First-principles data

Task: estimate the r²SCAN result for SrLa2Ir intermetallic in R-3m.
Answer: mean Bader charge (Sr) 0.22 e, mean Bader charge (La) 0.94 e and mean Bader charge (Ir) -2.06 e

Q: What does r²SCAN give for Ruddlesden–Popper NaSmTiO4 in P4/nmm?
A: The mean Bader charge (Na) is 0.89 e, the mean Bader charge (Sm) is 2.18 e, the mean Bader charge (Ti) is 2.28 e and the mean Bader charge (O) is -1.34 e.

Task: estimate the r2SCAN+rVV10 result for La4As2TeS in Imma.
Answer: mean Bader charge (La) 1.61 e, mean Bader charge (As) -1.79 e, mean Bader charge (Te) -1.37 e and mean Bader charge (S) -1.49 e

Task: estimate the r²SCAN result for CmCr2B6 in Immm.
Answer: mean Bader charge (Cm) 1.44 e, mean Bader charge (Cr) 0.94 e and mean Bader charge (B) -0.55 e

Q: What does r²SCAN give for Cu2GaRuO4 in P-3m1?
A: The mean Bader charge (Cu) is 0.59 e, the mean Bader charge (Ga) is 1.99 e, the mean Bader charge (Ru) is 1.49 e and the mean Bader charge (O) is -1.17 e.

Q: What does r²SCAN give for Ca3Pt4As4 in Pmmm?
A: The mean Bader charge (Ca) is 1.47 e, the mean Bader charge (Pt) is -0.75 e and the mean Bader charge (As) is -0.35 e.

Q: What does r²SCAN give for Ti2FeNiBi2 intermetallic in I-42d?
A: The mean Bader charge (Ti) is 1.27 e, the mean Bader charge (Fe) is -0.71 e, the mean Bader charge (Ni) is -0.84 e and the mean Bader charge (Bi) is -0.50 e.

Task: estimate the r²SCAN result for NaAg(BF4)2 in R-3.
Answer: mean Bader charge (Na) 0.93 e, mean Bader charge (Ag) 0.87 e, mean Bader charge (B) 2.52 e and mean Bader charge (F) -0.85 e

Q: What does r2SCAN+rVV10 give for the sodium thallium bromide NaTlBr2 in R-3m?
A: The mean Bader charge (Na) is 0.88 e, the mean Bader charge (Tl) is 0.66 e and the mean Bader charge (Br) is -0.77 e.

Q: What does r²SCAN give for the scandium ruthenium gallium boride Sc2Ru5GaB2 in P4/mbm?
A: The mean Bader charge (Sc) is 1.59 e, the mean Bader charge (Ru) is -0.55 e, the mean Bader charge (Ga) is 0.22 e and the mean Bader charge (B) is -0.33 e.

Task: estimate the r²SCAN result for the yttrium rhodium sulfide Y5RhS4 in I4/mmm.
Answer: mean Bader charge (Y) 1.74 e, mean Bader charge (Rh) -2.03 e and mean Bader charge (S) -1.66 e

Q: What does r²SCAN give for the potassium lithium uranium sulfide K2Li2US4 in C2/m?
A: The mean Bader charge (K) is 0.83 e, the mean Bader charge (Li) is 0.87 e, the mean Bader charge (U) is 2.10 e and the mean Bader charge (S) is -1.37 e.

Q: What does r2SCAN+rVV10 give for Ba3Sc2Bi4 intermetallic in C2/m?
A: The mean Bader charge (Ba) is 1.30 e, the mean Bader charge (Sc) is 1.48 e and the mean Bader charge (Bi) is -1.71 e.

Q: What does r²SCAN give for the yttrium platinum selenide Y5PtSe4 in I4/mmm?
A: The mean Bader charge (Y) is 1.74 e, the mean Bader charge (Pt) is -2.31 e and the mean Bader charge (Se) is -1.60 e.

Task: estimate the r²SCAN result for Sc4Rh2Pt3 intermetallic in C2/m.
Answer: mean Bader charge (Sc) 1.61 e, mean Bader charge (Rh) -1.05 e and mean Bader charge (Pt) -1.44 e

Q: What does r²SCAN give for the lanthanum cobalt silicide LaCoSi3 in I4mm?
A: The mean Bader charge (La) is 1.48 e, the mean Bader charge (Co) is -0.82 e and the mean Bader charge (Si) is -0.22 e.

Task: estimate the r2SCAN+rVV10 result for BaSr2Zn2Ga2 intermetallic in R-3m.
Answer: mean Bader charge (Ba) 1.20 e, mean Bader charge (Sr) 1.07 e, mean Bader charge (Zn) -0.56 e and mean Bader charge (Ga) -1.11 e

Q: What does r2SCAN+rVV10 give for C3H2N6O2 in P212121?
A: The mean Bader charge (C) is 0.97 e, the mean Bader charge (H) is 0.19 e, the mean Bader charge (O) is -0.46 e and the mean Bader charge (N) is -0.40 e.

Q: What does r2SCAN+U give for FrMnHP3O10 in C2?
A: The mean Bader charge (Fr) is 0.95 e, the mean Bader charge (Mn) is 1.99 e, the mean Bader charge (H) is 0.67 e, the mean Bader charge (P) is 3.88 e and the mean Bader charge (O) is -1.52 e.

Q: What does r²SCAN give for FePd4Zn3 intermetallic in P4/mmm?
A: The mean Bader charge (Fe) is 0.65 e, the mean Bader charge (Pd) is -0.51 e and the mean Bader charge (Zn) is 0.46 e.

Q: What does r²SCAN give for YTiIr2 intermetallic in Fm-3m?
A: The mean Bader charge (Y) is 1.66 e, the mean Bader charge (Ti) is 1.53 e and the mean Bader charge (Ir) is -1.59 e.

Q: What does r2SCAN+rVV10 give for C13H13Cl3CuN4O2 in P-1?
A: The mean Bader charge (Cu) is 1.05 e, the mean Bader charge (C) is 0.33 e, the mean Bader charge (O) is -1.23 e, the mean Bader charge (N) is -1.34 e, the mean Bader charge (H) is 0.34 e and the mean Bader charge (Cl) is -0.68 e.

Q: What does r²SCAN give for the calcium gold silicide Ca3Au9Si2 in Pnnm?
A: The mean Bader charge (Ca) is 1.48 e, the mean Bader charge (Au) is -0.68 e and the mean Bader charge (Si) is 0.85 e.

Q: What does r²SCAN give for Mn2TiAl intermetallic in P4/mmm?
A: The mean Bader charge (Mn) is -0.65 e, the mean Bader charge (Ti) is 1.06 e and the mean Bader charge (Al) is 0.23 e.